Simulation summary

According to DFT-PBEsol, Ti₄SiC₃ (#194) has a ρ of 4.70 g/cm3 and a density of states at the Fermi level of 0.34 per eV per atom. Experiment gives it a density of 4.59 g/cm³ (theoretical density from lattice parameters).